Calculated properties

At the DFT-r2SCAN level, interstitial Ru in BN (F-43m) (remark: the spin is unsure; a lower state may be missing) shows a Ru site-projected magnetic moment inside the PAW augmentation sphere, defect charge -1 of 0.66 μ_B.